When EtCpH adsorbed on Al-terminated RuAl(100) (EtCpH: 1-ethylcyclopentadiene) is calculated with detailed balance with unit sticking on rev-vdW-DF2 (remark: this method missed its lab check on binding energies), the log10(k_des/s⁻¹) at 200 °C is 3.0, the log10(k_des/s⁻¹) at 300 °C is 5.7 and the log10(k_des/s⁻¹) at 400 °C is 7.6.

When Si_Ga-V_Ga in wurtzite gallium mononitride [P63mc, no. 186] (charge 0, spin 1, about C1 symmetry, nucleus: Ga with 4 N at 1.92 to 1.95 Å, 1.92 Å from the atom with the most spin) is calculated with HSE (remark: the ground state is unsure; the isotropic part lacks core polarization), the isotropic hyperfine parameter a(⁶⁹Ga) is -51.6 MHz and the ⁶⁹Ga anisotropic hyperfine parameter b (A∥ = a + 2b) is 0.47 MHz.

We ran rev-vdW-DF2//r2SCAN+rVV10 on the reaction O-H* + RuO4 → O-RuO3(OH)* at a full inhibitor layer of butylphosphonic acid (bound by BuPO3H2 + OH* → PC4H10O3* + H2O; 3.4 per nm²), less one molecule per cell, on a-SiO2 (4.1 OH/nm²) (1.45 nm² of surface per supercell) (remark: not checked against measurements; one patch of a glass that a learned potential made; the slab has a lower form) and found that its energy of the adsorbed products relative to the separated reactants is 0.77 eV.

We ran GGA-PBEsol on Al lattice sites left vacant at random in Al3Hf [I4/mmm, no. 139] (DO22 structure, 6.2 defects/100 lattice sites = 8% of Al positions) and found that its root mean square deviation (RMSD) of atomic positions from the lattice sites is 0.12 Å and its largest principal strain against the perfect crystal at equal volume (in any cell, uncertain by up to 2 points) is 1.3 %.

When the noncentrosymmetric orthorhombic Pca2₁ polymorph of HfO2 (film orientation (001), biaxial strain +3%, domain state: single, tensor axes: 1 = long axis, 3 = P direction from the fluorite reference) is calculated with LDA (remark: not checked against measurements), the effective piezoelectric coefficient d33,f of a clamped film along the film normal is -6.77 pm/V.

When Pb on free-standing divacancy graphene is calculated with HSE06+rVV10 on r2SCAN+rVV10 geometries (remark: not checked against measurements; the highest hop lies on one face, not in the crossing; leaving the opening costs more), the energy barrier for passing through the monolayer from its lowest-energy site is 1.20 eV.

We ran HSE on oxygen vacancy near the a-SiO2/a-InGaZnO4 interface (z = 0.1 Å into a-SiO2 (z = 0 at interface 2), bonding neighbors: 2 In, 1 Si) (remark: one site in one model; this method missed its lab check) and found that its isotropic Si-29 hyperfine coupling constant of the atom with the largest spin density, charge state +1 is -612.5 MHz.

We ran PBEsol ΔSCF on r2SCAN+rVV10 geometries on a C atom (bonded to 3 H and N; one of 2 alike) of intact adsorbed HNMe2 on a-InGaZnO4 (6.9 OH/nm²) (at a coverage of 0.86/nm²) (remark: not checked against measurements; one small patch, and a learned potential made the glass; the surface is metastable, as it has a lower form) and found that its core-level C 1s binding-energy shift (relative to C bonded to 3 H and N in gaseous HNMe2) is -0.55 eV.

When a Ga atom (bonded to 4 O; 2.90 Å from the defect) at an O vacancy (charge +2; the missing O was bonded to 2 In and 1 Zn; nearest metals In at 2.3 Å, In at 2.6 Å, Zn at 2.8 Å, Ga at 2.9 Å and Ga at 3.4 Å) in amorphous In-Ga-Zn oxide (In:Ga:Zn = 3:2:1) is calculated with r²SCAN (remark: not checked against measurements; a learned potential made the glass; without the cell's charged background, about 0.2 eV higher per unit of positive charge; with the core hole its sign may differ), the initial-state Ga 1s core-level binding energy shift relative to the Ga average in the defect-free film is 0.22 eV and the Ga 1s BE shift (initial state only, same atom, defective minus pristine) is 0.06 eV.

We ran r²SCAN on an O atom (bonded to 3 Ga at 1.82 to 1.97 Å) (the lower in coupling of 2 such) in amorphous Ga-Zn oxide (Ga:Zn = 5:1) (defect-free, quenched sample 1) (remark: such values missed their lab check; a learned potential made the glass) and found that its electric quadrupole coupling constant C_Q of the O-17 nucleus is 6.16 MHz and its quadrupolar asymmetry is 0.32.

When a surface Si atom (bonded to 3 Si, and to N of the adsorbate; 1.5 Å below the adsorbate-free surface's top heavy atom) beside reacted NF3 (split into N (on Si) and 3 × F (on Si)) on clean Si(100)-p(2×2) with buckled dimers (at a coverage of 0.85/nm²) is calculated with PBEsol ΔSCF on r2SCAN+rVV10 geometries (remark: other products may be lower), the BE(Si 2p3/2) relative to E_vac of the surface prior to adsorption (single-line experimental calibration) is 105.03 eV and the EB(Si 2p3/2) − EB(substrate Si 2p3/2) is 0.68 eV.

When a free pair of neutral magnesium and indium atoms (lowest-lying state found, measured from the free-atom dissociation limit) is calculated with scalar-relativistic Hartree-Fock (remark: not checked against measurements), the interatomic potential at 1.1 Å is 67.75 eV, the interatomic potential at 1.2 Å is 44.78 eV, the interatomic potential at 1.3 Å is 30.50 eV, the interatomic potential at 1.4 Å is 21.36 eV, the interatomic potential at 1.5 Å is 15.30 eV and the interatomic potential at 1.6 Å is 11.14 eV.

We ran CCSD(T)//ωB97X-D3(BJ) on gaseous InMe3(C2H4) (name: (ethylene)trimethylindium) (remark: not checked against measurements) and found that its vertical IE is 8.77 eV, its AIE is 7.77 eV, its adiabatic electron affinity (AEA) is 0.33 eV and its anion vertical detachment energy is 1.56 eV.

We ran ωB97M(2) with measured sublimation enthalpies and rev-vdW-DF2's formation energy of the solid on the reaction Co(tmeda)Cl2(g) + 4 SiH3Cl(g) → CoSi2(s) + tmeda(g) + 2 SiHCl3(g) + 5 H2(g) (tmeda: tetramethylethylenediamine) (remark: the same calculation in ωB97M-V missed its lab check) and found that its reaction enthalpy at 298 K is -2.03 eV.

When an ordered alloy formed by replacing 1 out of every 6 Al atoms with B in aluminium nitride [P63mc, no. 186] (wurtzite phase, neutral Al5BN6 cell with P31m symmetry) is calculated with GGA-PBEsol, the average lattice parameter a referred to the host unit cell is 3.030 Å and the average lattice parameter c referred to the host unit cell is 4.833 Å.

When three-coordinated Si defect (2 × Si, 1 × O neighbors) near the interface of Si(001) with Al2O3 (0.6 Å into the Si from interface 1, the upper (001) face of Si against Al2O3, total charge 0, reaction: Si• + H2O → Si-OH + H) is calculated with HISS (remark: one path at one site in one model; the released atom ends up bonded, not free; an end point may not be fully relaxed; the path dips below its start; not checked against measurements), the reaction energy ΔEr (EFS − EIS) is -0.54 eV.

We ran scalar-relativistic r2SCAN on a free pair of neutral neon and tungsten atoms (lowest-energy spin-unrestricted solution found) and found that its Nα − Nβ at R = 0.6 Å is 2, its Nα − Nβ at R = 0.7 Å is 0.00, its Nα − Nβ at R = 0.8 Å is 0.00, its Nα − Nβ at R = 0.9 Å is 0.00, its Nα − Nβ at R = 1 Å is 0.00 and its Nα − Nβ at R = 1.1 Å is 0.00.

We ran rev-vdW-DF2//r2SCAN+rVV10 on the reaction MoO2Cl2 → MoOCl2* + O* at a full inhibitor layer of trimethoxy(propyl)silane (bound by Si(nPr)(OMe)3 → SiC6H15O3* + ½ H2; 1.9 per nm²) on clean Ru(0001) (1.57 nm² of surface per supercell) (remark: not checked against measurements; the inhibitors move aside, over an unknown barrier) and found that its energy of the adsorbed products relative to the separated reactants is -2.22 eV.

We ran LC-ωPBE-D3(BJ)/SMD//B3LYP-D4 on Si–N bond cleavage by HF at Si(NH2)2-NH in the Si(NH2)2NH(SiH2NH)3 ring (silicon nitride cluster model) in aqueous solution (3 extra explicit H2O, [etchant] = 1 M, associative pathway) (remark: this method missed its lab check; probably overstates the barrier, as another protonated group would leave first; ωB97M-V's Si-N barriers are far below those from measured etch rates) and found that its ΔG‡ at 25 °C (maximum rise in G from the reactants or any prior minimum) is 59.3 kJ/mol and its decadic logarithm of the Eyring–Polanyi rate per bond in s⁻¹ at 25 °C with etchant at 1 mol dm⁻³ is 2.4.

When the dissociation of adsorbed Mo(NH2)Br3 into adsorbed Mo(NH2)Br2 and Br on Mo/N-terminated β-Mo2N(001) is calculated with harmonic transition-state theory on rev-vdW-DF2 (remark: this method missed its lab check on barriers), the log10(k1/s⁻¹), forward step, T = 200 °C is 8.8, the log10(k1/s⁻¹), forward step, T = 300 °C is 9.5, the log10(k1/s⁻¹), forward step, T = 400 °C is 10.0 and the log10 of the reverse rate constant in s⁻¹ at 300 °C, per site at unit coverages is 8.9.

When O_i-O_i in hafnium zirconate [Pc, no. 7] (polar orthorhombic phase, Hf and Zr in alternate (001) planes, charge -1, spin 1/2, about C1 symmetry, nucleus: Zr with 9 O at 2.04 to 2.82 Å, 2.1 Å from the atom with the most spin) is calculated with HSE (remark: this charge is never the stable one; the isotropic part is numerically unsure by about 3 MHz; the isotropic part lacks core polarization), the ⁹¹Zr principal hyperfine coupling constant of smallest magnitude is 13.6 MHz, the zirconium-91 principal hyperfine coupling (intermediate in magnitude) is 16.0 MHz and the largest-magnitude principal value of the ⁹¹Zr hyperfine tensor is 16.3 MHz.

We ran HSE on nitrogen substituting for oxygen in amorphous indium gallium oxide with In:Ga = 1:1 (substitution at O sites coordinated to 1 In and 2 Ga, mean of 7 sites) (remark: a learned potential made the glass; not checked against measurements, and a related check on crystals missed) and found that its (-/+) defect level above the top of the valence band is 2.00 eV.

When tetragonal (P42/nmc) ZrO2 with Gd on 12.5% of the cation sites and compensating vacancies on 3.12% of the O sites (clamped to the polar phase's (001) plane at -2% biaxial strain, in its own lowest orientation, one quasi-random Zr28Gd4O62 cell) is calculated with LDA (remark: the same calculation in r2SCAN+rVV10 missed its lab check), the mean static dielectric constant at fixed strain is 31.4, the static relative permittivity perpendicular to the film (constant strain, fourfold axis normal to the film) is 26.1, the smallest eigenvalue of the static εr tensor at zero strain change is 26.1, the intermediate principal value of the clamped static dielectric tensor is 32.8 and the largest principal static εr at constant strain is 35.3.

When the reaction Ni(tmeda)Cl2(g) + 5/6 Si3H8(g) → NiSi2(s) + tmeda(g) + 1/2 SiCl4(g) + 10/3 H2(g) (tmeda: tetramethylethylenediamine) is calculated with ωB97M-V with measured sublimation enthalpies and rev-vdW-DF2's formation energy of the solid (remark: this method missed its lab check), the reaction enthalpy at 298 K is -2.06 eV.